Simulation summary

cubic cobalt silicide CoSi2 (Fm-3m, no. 225), Au solute, rich limits set by the pure elements or spontaneous vacancies, ignoring other compounds by DFT (r2SCAN) (remark: this method missed its lab check; this route is in doubt) -> activation energy for Si-vacancy-mediated diffusion at equilibrium under Co-rich conditions, referenced to the most stable site 2.51 eV, activation energy for Si-vacancy-mediated diffusion at equilibrium under Si-rich conditions, referenced to the most stable site 4.64 eV